Calculated properties

Compound  Functional  Gravimetric capacity when filled with Li [mAh/g]
Magnéli phase V5O9  r2SCAN+U  66